Calculated properties

crystal & case & method & remark & net s spin on the atom (in its PAW sphere) [electrons] & net p spin on the atom (in its PAW sphere) [electrons] & net d spin on the atom (in its PAW sphere) [electrons] \\
\hline
amorphous phase of InGaZnO4 (270 K/ps quench) & In atom (neighbours O at 2.06, 2.15, 2.20, 2.37 and 2.37 Å; nearest metal Ga at 3.30 Å; 4.27 Å from the defect) at an O vacancy (charge +1; the missing O was bonded to 1 In and 2 Zn; nearest metals Zn at 1.9 Å, Zn at 2.0 Å, In at 2.7 Å, Ga at 3.6 Å and Zn at 3.6 Å) & r²SCAN & a learned potential made the glass; this form is never the stable one in HSE06 & 0.002 & 0.001 & 0.000 \\